Simulation summary

At the DFT-r2SCAN level, Y2Ni3ZnSn4 in P-4m2 shows a computed band gap including spin-orbit coupling of 0.00 eV. According to DFT-r2SCAN, O12PtSc6 in R-3 has a computed band gap including spin-orbit coupling of 0.08 eV. At the DFT-HSE06 level, Rh3Te2 in P21/m shows a computed band gap including spin-orbit coupling of 0.00 eV. According to DFT-r2SCAN, AuBa2Zn in P4/mmm has a computed band gap including spin-orbit coupling of 0.00 eV. According to r2SCAN+rVV10, Li2NpSe6Tl3 in C2/m has a computed band gap including spin-orbit coupling of 0.00 eV. According to DFT-HSE06, La3BiNTe in P21/m has a computed band gap including spin-orbit coupling of 0.00 eV. At the DFT-r2SCAN level, AuPdRhZn3Zr3 in P-6 shows a computed band gap including spin-orbit coupling of 0.00 eV. At the r2SCAN+rVV10 level, AsTe2 in C2/m shows a computed band gap including spin-orbit coupling of 0.00 eV.